{"compound": "CdZn₂S₃", "space_group": "No. 156", "system": "(0001) biaxial strain, ε = +0.8%", "method": "PBEsol", "strain normal to the (0001) plane [%]": -0.572}
{"compound": "ordered SnS₁.₅Te₀.₅", "space_group": "No. 156", "system": "(0001) biaxial strain, ε = +1.2%", "method": "PBE+D3(BJ)", "strain normal to the (0001) plane [%]": -0.970}
{"compound": "Co₃Ni₄Cu₃", "space_group": "No. 156", "system": "(0001) biaxial strain, ε = -3%", "method": "PBEsol", "strain normal to the (0001) plane [%]": 1.915}
{"compound": "Sb2TeSe", "space_group": "P3m1", "system": "+1% biaxial strain in the (0001) plane", "method": "PBE+D3(BJ)", "strain normal to the (0001) plane [%]": -1.139}
{"compound": "Sn2GeSi4", "space_group": "R3m", "system": "-0.5% biaxial strain in the (0001) plane", "method": "PBE", "strain normal to the (0001) plane [%]": 0.256}
{"compound": "ordered GaTe₀.₅Se₀.₅", "space_group": "No. 156", "system": "(0001) biaxial strain, ε = -1.6%", "method": "r²SCAN+D3(BJ)", "strain normal to the (0001) plane [%]": 0.813}
{"compound": "hexagonal InN", "system": "(0001) biaxial strain, ε = +3%", "method": "PBEsol", "strain normal to the (0001) plane [%]": -2.479}
{"compound": "Ge₂SbGaTe₅", "space_group": "No. 156", "system": "(0001) biaxial strain, ε = -2.4%", "method": "rev-vdW-DF2", "strain normal to the (0001) plane [%]": 2.523}